crystal; space group; method; result
monoclinic Zr3PdSi3; C2/m, monoclinic; PET-OMat-S (machine-learned potential); "shear modulus (Hill average) 75.01 GPa; Young's modulus (Hill average) 192.3 GPa; Poisson's ratio (Hill average) 0.282; longitudinal speed of sound in a polycrystal 6.249 km/s; transverse speed of sound in a polycrystal 3.444 km/s; elastic Debye temperature 440.8 K"
cubic Ba3WO6; Fm-3m, cubic; LDA; volume 16.8 Å³/atom